First-principles data

amorphous indium zinc oxide with an atomic In:Zn ratio of 1:3, O atom (bonded to 4 Zn; 3.81 Å from the defect) at an O vacancy (charge 0; the missing O was bonded to 2 In and 2 Zn; nearest metals Zn at 1.8 Å, In at 2.2 Å, In at 2.2 Å, Zn at 2.4 Å and Zn at 3.1 Å); DFT-r2SCAN (remark: such values missed their lab check; a learned potential made the glass; it may ionize in a larger cell); quadrupole coupling C_Q of ¹⁷O -1.81 MHz; field-gradient asymmetry η 0.45
BN (F-43m), C migration by the vacancy mechanism, path: the lowest for long-range travel, on N's site, paired with a vacancy of N, charge 0; DFT-HSE06 (remark: not checked against measurements); migration barrier 7.38 eV; migration volume (positive if pressure raises the barrier) 4.1 Å³; slope of the migration barrier with tensile biaxial strain in the (001) plane (minimum over orientations) -345 meV/%; slope of the migration barrier with tensile biaxial strain in the (001) plane (maximum over orientations) 178 meV/%; slope of the migration barrier with tensile strain under uniaxial stress along [110] (minimum over orientations) -233 meV/%; slope of the migration barrier with tensile strain under uniaxial stress along [110] (maximum over orientations) 175 meV/%
bare Co(0001), surface Co atom (bonded to 9 Co, and to C and Al of the adsorbate; 0.1 Å above the adsorbate-free surface's top heavy atom) beside the adsorbed product of the step AlMe* → Al* + Me* (earlier: AlMe3 monomer dissociates at its bond to Me, then the fragment gives Me to the face), coverage 1.19 per nm²; RPBE ΔSCF on r²SCAN+rVV10 geometries (remark: its lab check passed, but had no case like this; the product may have lower forms; about the mean of a spin-split line); core-level Co 2p3/2 binding-energy shift (relative to the substrate's own line) -0.19 eV
periclase (MgO), complex of Na substituting for Mg and B substituting for Mg (Na_Mg–B_Mg), charge -1, Cs symmetry, local vibrational mode: the highest of 3; DFT-r2SCAN (remark: its lab check passed, but had no case like this); isotope shift of the harmonic wavenumber (¹⁰B in place of ¹¹B at the defect's B) 24.8 cm-1
zinc blende Zn0.67Mg0.33O with Se on 8.33% of the anion sites, zero stress, one Zn32Mg16O44Se4 special quasirandom structure (SQS); DFT (LDA) (remark: not checked against measurements); energy relative to the wurtzite phase 21.9 meV per formula unit
amorphous GeSe, reaction Ge-Ge + H2 → Ge-H + H-Ge of one molecule with one Ge-Ge bond, at one 2.55 Å bond picked as typical, with the attacked Ge bonded to 2 Se and 2 Ge, and the leaving Ge to 3 Se and 1 Ge at angles of 105°, 115° and 132° to the bond; r²SCAN on r²SCAN+rVV10 geometries (remark: barely checked against measurements; a learned potential made the glass; other bonds change too; probably about 0.2 eV too low, to judge by coupled cluster on molecules; a higher saddle may lie on the way); activation barrier (from the molecule's lowest state beside the bond) 1.12 eV
amorphous indium gallium zinc oxide with an atomic ratio of In:Ga:Zn = 1:4:1, O atom (bonded to 2 In and 1 Ga at 1.87 to 2.15 Å), undefected host, quenched structure no. 6; r²SCAN with semicore states (remark: such values missed their lab check; a learned potential made the glass); quadrupole coupling C_Q of ¹⁷O 5.88 MHz
wurtzite AlN(0001) thin-film capacitor with its top and bottom V(111) electrodes shorted together, tFE = 8 cation layers, V (bcc) strained to the FE, abrupt interfaces, single domain; RPBE on r²SCAN+rVV10 geometries (remark: the same calculation in r2SCAN+rVV10 missed its lab check; an electrode reconstructed; includes any change in the interface's bonding); change in the electron barrier on polarization switching (pointing away from the electrode minus toward it) 0.26 eV
the reaction IrCl3* + B* → IrCl2* + BCl* on Ir(111) precovered with 21.3 B per nm², 1.03 nm² cell; harmonic transition-state theory on rev-vdW-DF2 (remark: this method missed its lab check on clean surfaces' barriers; the surface itself rearranges; it may split as it lands; the saddle has no imaginary mode on a rigid slab; the layer rearranges into a higher form than its reference, and a lower one may exist; the search may have missed a lower arrangement of the layer; the barrier may be too low, as DFT didn't follow the whole path; may be too fast, as any rise to the separated fragments isn't counted); log10 of the forward rate constant in s⁻¹ (200 °C, per site at unit coverages) 9.3; log10 of the forward rate constant in s⁻¹ (300 °C, per site at unit coverages) 10.0; log10 of the forward rate constant in s⁻¹ (400 °C, per site at unit coverages) 10.4
amorphous HfO2 (6.7 F nm⁻²), ligand transfer F* + GaCl3 → Cl* + GaFCl2, which hands Cl to a top Hf atom (originally bonded to 5 F and 1 O), 1.19 nm² slab cell; transition-state theory on HSE06-D3(BJ)//r²SCAN+rVV10 (remark: r2SCAN+rVV10 missed its lab check on barriers; a higher saddle may lie on the way; a lower path may exist; one patch of a glass that a learned potential made; the barrier may be largely the molecule's release from another site; the products lie above the transition state; the surface is metastable, as it has a lower form); log10 of the rate constant of crossing the barrier in s⁻¹ (from the adsorbed state, 150 °C) 1.8; log10 of the rate constant of crossing the barrier in s⁻¹ (from the adsorbed state, 250 °C) 3.8; log10 of the rate constant of crossing the barrier in s⁻¹ (from the adsorbed state, 350 °C) 5.1
W-doped α-Ga2O3 (R-3c) with 3.12% of the Ga sites substituted (1.3×10²¹ cm⁻³), dopants neutral and periodically arranged, cell fixed at undoped r2SCAN, Wyckoff site symmetry 3, no SOC; HSE06 on r²SCAN geometries (remark: not checked against measurements; other states lie between the host-like edges); calculated change in the band gap on doping (between the host-like band edges) 0.121 eV; calculated gap between the doped cell's filled and empty bands (at the sampled k-points) 0.872 eV
amorphous indium gallium zinc oxide with an atomic ratio of In:Ga:Zn = 2:3:1, Zn atom (bonded to 4 O; 2.74 Å from the defect) at an O vacancy holding one H (charge -1; as H on metal; the missing O was bonded to 1 In, 2 Ga and 1 Zn; nearest metals In at 1.6 Å, Ga at 2.0 Å, Ga at 2.1 Å, Zn at 2.7 Å and Ga at 3.5 Å); DFT-r2SCAN (remark: not checked against measurements; a learned potential made the glass; it may ionize in a larger cell; metals trap two of the electrons, and in HSE06 such forms are almost never as stable as charge +1; without the cell's charged background, about 0.2 eV higher per unit of positive charge; with the core hole its sign may differ); initial-state Zn 1s binding-energy shift (relative to its element's mean in the defect-free film) 0.30 eV; initial-state Zn 1s binding-energy shift (relative to the same atom without the defect) 0.28 eV
C (Fd-3m), 30° Shockley partial dislocation with an N interstitial, Burgers vector 1/6⟨112⟩, line along ⟨110⟩, glide plane (111), core structure: glide set, with its core atoms paired along the line, one defect per 10.1 Å of line; DFT-r2SCAN (remark: this method missed its lab check in Si); binding energy to the dislocation (positive if they attract, Fermi level 0.07 eV above the valence band) 4.85 eV; binding energy to the dislocation (positive if they attract, Fermi level 4.16 eV above the valence band) 5.24 eV
α-cristobalite SiO2(101) with 4.9 single silanols per nm², reaction O-Ta(NtBu)(NMe2)2* + NH3 → O-Ta(NtBu)(NH2)(NMe2)* + HNMe2 (co-reactant's ligand exchange; following O-H* + Ta(NtBu)(NMe2)3 → O-Ta(NtBu)(NMe2)2* + HNMe2; the grafted Ta is bonded to one O of the surface), 1.63 nm² cell; r²SCAN+rVV10; zero-point correction to the activation barrier (from the adsorbed state) -0.16 eV; zero-point correction to the transition-state energy (relative to the separated reactants) -0.02 eV; zero-point correction to the adsorption energy before reaction 0.14 eV; zero-point correction to the reaction energy (from the separated reactants to the separated products) 0.03 eV
Ge dangling bond (backed by three O) after H addition, near the GeO2/Ge(001) interface, 3.6 Å into the a-GeO2 from interface 2; HISS (remark: one site in one model; a lower structure may be missing; not checked against measurements); binding energy (positive if bound) relative to a free H atom (Fermi level at the VBM of Ge) 3.56 eV; binding energy (positive if bound) relative to a free H atom (Fermi level at the CBM of Ge) 3.66 eV
H-covered Ge(111) with one adatom bound to each topmost Ge, etch step (*Ge)SiHCl2 + H2O(g) → *GeH + SiHCl2(OH)(g) (H2O breaking the last Si-Ge back bond), A_cell = 1.25 nm²; HSE06-D3(BJ)//r²SCAN+rVV10 with a ωB97M-V cluster correction (remark: r2SCAN+rVV10 missed its lab check on barriers); activation barrier (from the adsorbed state) 1.43 eV; transition-state energy (relative to the separated reactants) 1.26 eV; reverse barrier (from the adsorbed products) 2.06 eV; overall barrier (largest rise from any state to a later one, desorption included) 1.43 eV